Computed values

Ni2Be2P (I4mm), (110) surface, no spin
functional: r2SCAN
surface energy per unit area: 1.00 J/m²

(210)-oriented triclinic Sb₄O₄BrF₃ surface (No. 2)
functional: r²SCAN+rVV10
surface energy per unit area: 0.22 J/m²

(331)-oriented cubic Ga₂AuLi surface (No. 225)
functional: r2SCAN
surface energy per unit area: 0.50 J/m²

(0001)-oriented rhombohedral ZnAs₂Cl₂ surface (No. 166)
functional: r²SCAN+rVV10
surface energy per unit area: 0.11 J/m²

(210)-oriented tetragonal Pd₄S surface (No. 114)
functional: r2SCAN
surface energy per unit area: 1.23 J/m²

(110)-oriented orthorhombic Ge₂ON₂ surface (No. 36)
functional: r2SCAN
surface energy per unit area: 1.50 J/m²

FeSb2 (Pnnm), (210) surface, no spin
functional: PBEsol
surface energy per unit area: 1.25 J/m²

AgGaSi2P4 (Pc), (210) surface
functional: r²SCAN+rVV10
surface energy per unit area: 0.94 J/m²

(102̄)-oriented monoclinic SOF₂ surface (No. 14)
functional: r²SCAN+rVV10
surface energy per unit area: 0.13 J/m²

(011̄2)-oriented rhombohedral Ta₉C₅ surface (No. 166)
functional: PBEsol
surface energy per unit area: 3.05 J/m²

CrTc2C2 (P63/mmc), (20-21) surface, no spin
functional: PBEsol
surface energy per unit area: 3.48 J/m²

PtSiP4 (P21/c), (010) surface
functional: r2SCAN
surface energy per unit area: 1.03 J/m²

(310)-oriented tetragonal MgBiY₄Se₄ surface (No. 87)
functional: r²SCAN+rVV10
surface energy per unit area: 0.65 J/m²

(100)-oriented tetragonal SnCo₂Zr₂Te surface (No. 122), spin-paired calculation
functional: r²SCAN+rVV10
surface energy per unit area: 2.18 J/m²

Cs4Hg3ZnIn4Te12 (C2/c), (11-1) surface
functional: r2SCAN
remark: may be polar
surface energy per unit area: 0.26 J/m²

(001)-oriented tetragonal Be₁₇Ag₂S₁₈ surface (No. 113)
functional: r2SCAN
remark: may be polar
surface energy per unit area: 0.55 J/m²